Formula; Symmetry; System; Theory; Remark; Result
tetragonal yttrium iron germanide YFe2Ge2; I4/mmm, tetragonal; -; r2SCAN+rVV10; -; cell volume per atom 16.5 Å³/atom
tetragonal Zr2Fe2GeSb; I-42d, tetragonal; no spin; r2SCAN; -; "DOS near EF (about ±0.4 eV) 1.445 states/eV per atom; total energy with respect to the ferromagnetically initialised solution 561.0 meV per Fe atom"
YPd; Pnma; -; PET-OMat-S (machine-learned potential); -; "Voigt–Reuss–Hill shear modulus 26.77 GPa; VRH-averaged elastic modulus E 72.40 GPa; Poisson's ratio from the Hill-averaged bulk and shear moduli 0.352; aggregate compressional wave velocity VP 4.040 km/s; transverse elastic wave velocity in the polycrystal 1.929 km/s; elastic Debye temperature θD 228.6 K"
monoclinic Cu2HgGeS2Te2; C2, monoclinic; -; r2SCAN; doubtful: the gap is so narrow that the bands may be crossed or inverted; theoretical Eg (direct) 0.059 eV
hexagonal SrCaNI; P-6m2, hexagonal; -; PBEsol; -; cell volume per atom 24.1 Å³/atom
Hf4BP3; Pm-3m; at 6 GPa; r2SCAN; -; DOS near EF (about ±0.2 eV) 0.315 states/eV per atom
AmOBr; -; isolated sheet, +0.75% biaxial strain in its plane; PBEsol; -; "average nearest-neighbor distance ⟨dNN⟩ 2.584 Å; thickness d from the bottommost to the topmost atom 5.596 Å; smallest first-neighbour distance of oxygen 2.286 Å; largest O–ligand distance in the first coordination shell 2.286 Å"
Ge3Se; Cmcm; -; optB88-vdW; -; theoretical E_gap 0.00 eV
tetragonal Am2O2BrCl; P4mm, tetragonal; -; r2SCAN; -; magnetic moment per atom 2.00 μB/atom
β-Sn; -; +1.2% uniaxial strain along [001]; WC; -; "DOS near EF (about ±0.2 eV) 0.474 states/eV per atom; average electron speed at the Fermi level 12.63 10⁵ m/s"
tetragonal copper cobalt selenide CuCoSe2; P-4m2, tetragonal; on the lattice of MnCoSe2; LDA; -; "DOS near EF (about ±0.2 eV) 1.095 states/eV per atom; average electron speed at the Fermi level 2.385 10⁵ m/s; spin polarization P close to the Fermi level -36.15 %; maximum local spin moment 1.629 μB"
tetragonal magnesium bismuth oxide MgBi2O6; P4_2/mnm, tetragonal; -; LDA; -; cell volume per atom 12.9 Å³/atom